At the r2SCAN meta-GGA level, a (101)-oriented slab of Sr3Co2O4Cl2 (about 8 Å thick, with manganese in place of the outermost cobalt) shows a net magnetic moment μ of 0.6 μB per atom.

At the r2SCAN meta-GGA level, a (11-20)-oriented surface of CoNi3 (#187) (film 6.1 angstroms in thickness) shows a net magnetic moment μ of 1.1 μB per atom.